formula & symmetry & theory & result \\
\hline
Ag4Au5Ga & P-1 & DFT-r2SCAN & Ga 4p PDOS per atom integrated over occupied states 2.5; barycentre of the filled part of the Ga 4p band referenced to the Fermi energy -4.01 eV \\
Pd14AuZn & Amm2 & DFT-r2SCAN & Pd 4d PDOS per atom integrated over occupied states 9.3; barycentre of the filled part of the Pd 4d band referenced to the Fermi energy -2.50 eV; Au 5d PDOS per atom integrated over occupied states 9.7; barycentre of the filled part of the Au 5d band referenced to the Fermi energy -4.29 eV; Zn 3d PDOS per atom integrated over occupied states 10; barycentre of the filled part of the Zn 3d band referenced to the Fermi energy -7.02 eV \\
Ba2MgAg3 & Fmmm & DFT-r2SCAN & Ba 5p PDOS per atom integrated over occupied states 6.0; barycentre of the filled part of the Ba 5p band referenced to the Fermi energy -14.29 eV; Ag 4d PDOS per atom integrated over occupied states 9.9; barycentre of the filled part of the Ag 4d band referenced to the Fermi energy -4.96 eV \\
SrNi4As2 & R-3m & DFT-r2SCAN & Ni 3d PDOS per atom integrated over occupied states 8.9; barycentre of the filled part of the Ni 3d band referenced to the Fermi energy -1.88 eV; As 4s PDOS per atom integrated over occupied states 1.7; barycentre of the filled part of the As 4s band referenced to the Fermi energy -11.99 eV; As 4p PDOS per atom integrated over occupied states 4.1; barycentre of the filled part of the As 4p band referenced to the Fermi energy -4.25 eV \\
VSb2 & Fddd & DFT-r2SCAN & V 3d PDOS per atom integrated over occupied states 4.0; barycentre of the filled part of the V 3d band referenced to the Fermi energy -1.86 eV; Sb 5s PDOS per atom integrated over occupied states 1.7; barycentre of the filled part of the Sb 5s band referenced to the Fermi energy -9.71 eV; Sb 5p PDOS per atom integrated over occupied states 3.4; barycentre of the filled part of the Sb 5p band referenced to the Fermi energy -3.69 eV \\
C3H7N3O5 & C2/c & r²SCAN+rVV10 & N 2p PDOS per atom integrated over occupied states 4.0; N 2p-band center vs. VBM (occupied states) -5.53 eV \\
Bi2NiHfO6 & P21/c & r²SCAN+U & Hf 5d PDOS per atom integrated over occupied states 1.7; Hf 5d-band center vs. VBM (occupied states) -3.83 eV; O 2p PDOS per atom integrated over occupied states 5.0; O 2p-band center vs. VBM (occupied states) -2.80 eV \\
CsRhUS3 & Cmcm & r²SCAN+rVV10 & Cs 5p PDOS per atom integrated over occupied states 6.0; barycentre of the filled part of the Cs 5p band referenced to the Fermi energy -8.88 eV; Rh 4d PDOS per atom integrated over occupied states 8.1; barycentre of the filled part of the Rh 4d band referenced to the Fermi energy -2.45 eV; U 6d PDOS per atom integrated over occupied states 2.8; U 5f PDOS per atom integrated over occupied states 2.9 \\
C10H7Cl2NO & P-1 & r²SCAN+rVV10 & N 2p PDOS per atom integrated over occupied states 3.5; N 2p-band center vs. VBM (occupied states) -3.99 eV; Cl 3p PDOS per atom integrated over occupied states 5.1; Cl 3p-band center vs. VBM (occupied states) -3.72 eV \\
Ca3Zn2In4 & C2/m & DFT-r2SCAN & Zn 3d PDOS per atom integrated over occupied states 10; barycentre of the filled part of the Zn 3d band referenced to the Fermi energy -7.58 eV; In 5s PDOS per atom integrated over occupied states 1.3; barycentre of the filled part of the In 5s band referenced to the Fermi energy -5.84 eV; In 5p PDOS per atom integrated over occupied states 3.0; barycentre of the filled part of the In 5p band referenced to the Fermi energy -2.28 eV \\
C32H37BrO5 & P1 & r²SCAN+rVV10 & Br 4p PDOS per atom integrated over occupied states 5.0; Br 4p-band center vs. VBM (occupied states) -2.80 eV \\
Sc2CoInC & P4/mmm & DFT-r2SCAN & Sc 3d PDOS per atom integrated over occupied states 1.9; barycentre of the filled part of the Sc 3d band referenced to the Fermi energy -2.34 eV; Co 3d PDOS per atom integrated over occupied states 7.6; barycentre of the filled part of the Co 3d band referenced to the Fermi energy -2.70 eV; In 5s PDOS per atom integrated over occupied states 1.3; barycentre of the filled part of the In 5s band referenced to the Fermi energy -6.25 eV \\
K2Sr(SeO4)2 & R-3m & DFT-r2SCAN & K 3p PDOS per atom integrated over occupied states 6.0; K 3p-band center vs. VBM (occupied states) -10.68 eV; Se 4p PDOS per atom integrated over occupied states 1.4; Se 4p-band center vs. VBM (occupied states) -4.86 eV; O 2p PDOS per atom integrated over occupied states 5.0; O 2p-band center vs. VBM (occupied states) -1.79 eV \\
Sc4Ta2In3N3 & C2/c & DFT-r2SCAN & Sc 3d PDOS per atom integrated over occupied states 1.8; barycentre of the filled part of the Sc 3d band referenced to the Fermi energy -2.65 eV; Ta 5d PDOS per atom integrated over occupied states 3.6; barycentre of the filled part of the Ta 5d band referenced to the Fermi energy -2.97 eV; In 5s PDOS per atom integrated over occupied states 1.2; barycentre of the filled part of the In 5s band referenced to the Fermi energy -5.71 eV \\
Fr4K2BiSb & P-6m2 & r²SCAN+rVV10 & Sb 5s PDOS per atom integrated over occupied states 1.8; Sb 5s-band center vs. VBM (occupied states) -7.18 eV; Sb 5p PDOS per atom integrated over occupied states 4.7; Sb 5p-band center vs. VBM (occupied states) -0.40 eV \\
C12H12I2N2Zn & C2/c & r²SCAN+rVV10 & N 2p PDOS per atom integrated over occupied states 3.7; N 2p-band center vs. VBM (occupied states) -4.86 eV; H 1s PDOS per atom integrated over occupied states 0.7; H 1s-band center vs. VBM (occupied states) -5.47 eV; Zn 3d PDOS per atom integrated over occupied states 10; Zn 3d-band center vs. VBM (occupied states) -5.51 eV \\
MgRuTeO6 & P42nm & DFT-r2SCAN & O 2p PDOS per atom integrated over occupied states 5.0; O 2p-band center vs. VBM (occupied states) -3.88 eV \\
Cs2AgCrI6 & Fm-3m & r²SCAN+U+rVV10 & I 5p PDOS per atom integrated over occupied states 5.5; I 5p-band center vs. VBM (occupied states) -1.57 eV \\
LaPd2Cu3 & Cmmm & DFT-r2SCAN & La 5d PDOS per atom integrated over occupied states 2.1; barycentre of the filled part of the La 5d band referenced to the Fermi energy -3.08 eV; La 4f PDOS per atom integrated over occupied states 0.2; barycentre of the filled part of the La 4f band referenced to the Fermi energy -2.45 eV; Pd 4d PDOS per atom integrated over occupied states 9.4; barycentre of the filled part of the Pd 4d band referenced to the Fermi energy -3.20 eV \\
Y2Rh5AgGe2 & P4/mbm & DFT-r2SCAN & Ge 4s PDOS per atom integrated over occupied states 1.3; barycentre of the filled part of the Ge 4s band referenced to the Fermi energy -9.89 eV; Ge 4p PDOS per atom integrated over occupied states 2.7; barycentre of the filled part of the Ge 4p band referenced to the Fermi energy -4.14 eV \\
Rb2Pd3S4 & Fddd & DFT-r2SCAN & Rb 4p PDOS per atom integrated over occupied states 6.0; Rb 4p-band center vs. VBM (occupied states) -11.12 eV; Pd 4d PDOS per atom integrated over occupied states 8.9; Pd 4d-band center vs. VBM (occupied states) -2.48 eV; S 3p PDOS per atom integrated over occupied states 4.7; S 3p-band center vs. VBM (occupied states) -2.90 eV \\
La2ZnP & Cmcm & r²SCAN+rVV10 & La 5d PDOS per atom integrated over occupied states 2.2; barycentre of the filled part of the La 5d band referenced to the Fermi energy -1.85 eV; La 4f PDOS per atom integrated over occupied states 0.1; barycentre of the filled part of the La 4f band referenced to the Fermi energy -1.60 eV; Zn 3d PDOS per atom integrated over occupied states 9.9; barycentre of the filled part of the Zn 3d band referenced to the Fermi energy -7.12 eV \\
Rh4ZnAl5 & P4/mmm & DFT-r2SCAN & Rh 4d PDOS per atom integrated over occupied states 8.5; barycentre of the filled part of the Rh 4d band referenced to the Fermi energy -3.54 eV; Zn 3d PDOS per atom integrated over occupied states 9.9; barycentre of the filled part of the Zn 3d band referenced to the Fermi energy -8.47 eV; Al 3p PDOS per atom integrated over occupied states 2.2; barycentre of the filled part of the Al 3p band referenced to the Fermi energy -4.85 eV \\
La8ZnSi2 & C2/m & DFT-r2SCAN & La 5d PDOS per atom integrated over occupied states 2.4; barycentre of the filled part of the La 5d band referenced to the Fermi energy -1.32 eV; La 4f PDOS per atom integrated over occupied states 0.1; barycentre of the filled part of the La 4f band referenced to the Fermi energy -0.96 eV; Zn 3d PDOS per atom integrated over occupied states 9.9; barycentre of the filled part of the Zn 3d band referenced to the Fermi energy -7.18 eV \\
In5GaI6 & C2/m & r²SCAN+rVV10 & I 5p PDOS per atom integrated over occupied states 5.2; I 5p-band center vs. VBM (occupied states) -2.99 eV \\
Ca2PtAu3Ga4 & P-4m2 & DFT-r2SCAN & Pt 5d PDOS per atom integrated over occupied states 9.1; barycentre of the filled part of the Pt 5d band referenced to the Fermi energy -3.39 eV; Au 5d PDOS per atom integrated over occupied states 9.6; barycentre of the filled part of the Au 5d band referenced to the Fermi energy -5.33 eV; Ga 4s PDOS per atom integrated over occupied states 1.4; barycentre of the filled part of the Ga 4s band referenced to the Fermi energy -6.61 eV \\
MgTaB4 & Immm & DFT-r2SCAN & Ta 5d PDOS per atom integrated over occupied states 3.9; barycentre of the filled part of the Ta 5d band referenced to the Fermi energy -3.83 eV; B 2p PDOS per atom integrated over occupied states 2.7; barycentre of the filled part of the B 2p band referenced to the Fermi energy -4.95 eV \\
Zr5CuGe3 & P63/mcm & DFT-r2SCAN & Zr 4d PDOS per atom integrated over occupied states 3.1; barycentre of the filled part of the Zr 4d band referenced to the Fermi energy -1.89 eV; Cu 3d PDOS per atom integrated over occupied states 9.6; barycentre of the filled part of the Cu 3d band referenced to the Fermi energy -3.47 eV; Ge 4s PDOS per atom integrated over occupied states 1.3; barycentre of the filled part of the Ge 4s band referenced to the Fermi energy -8.80 eV \\
CsRbPo5 & Cm & r²SCAN+rVV10 & Cs 5p PDOS per atom integrated over occupied states 6.0; barycentre of the filled part of the Cs 5p band referenced to the Fermi energy -9.02 eV; Rb 4p PDOS per atom integrated over occupied states 6.0; barycentre of the filled part of the Rb 4p band referenced to the Fermi energy -11.82 eV; Po 6p PDOS per atom integrated over occupied states 4.3; barycentre of the filled part of the Po 6p band referenced to the Fermi energy -2.39 eV \\
LaPdCuGa2 & I-4m2 & DFT-r2SCAN & Cu 3d PDOS per atom integrated over occupied states 9.7; barycentre of the filled part of the Cu 3d band referenced to the Fermi energy -3.07 eV; Ga 4s PDOS per atom integrated over occupied states 1.2; barycentre of the filled part of the Ga 4s band referenced to the Fermi energy -6.67 eV; Ga 4p PDOS per atom integrated over occupied states 2.3; barycentre of the filled part of the Ga 4p band referenced to the Fermi energy -2.48 eV \\
SrCu4F12 & Im-3 & DFT-r2SCAN & Cu 3d PDOS per atom integrated over occupied states 8.9; barycentre of the filled part of the Cu 3d band referenced to the Fermi energy -3.64 eV; F 2p PDOS per atom integrated over occupied states 5.7; barycentre of the filled part of the F 2p band referenced to the Fermi energy -3.99 eV \\
C2H8I6N4S2 & C2/c & r²SCAN+rVV10 & C 2p PDOS per atom integrated over occupied states 1.9; C 2p-band center vs. VBM (occupied states) -6.78 eV; H 1s PDOS per atom integrated over occupied states 0.5; H 1s-band center vs. VBM (occupied states) -8.64 eV; N 2p PDOS per atom integrated over occupied states 4.0; N 2p-band center vs. VBM (occupied states) -6.53 eV \\